Simulation summary

crystal; case; theory; length of the defect's H-O bond [Å]; H···O distance from the defect H atom to the nearest acceptor it points toward [Å]; mean separation of the defect's nitrogen atom from 3 neighbouring germanium atoms [Å]
rutile GeO2; H–N complex (H_i–N_O), q = +1, point group Cs; HSE06 at r2SCAN's lattice; 0.984; 1.921; 1.918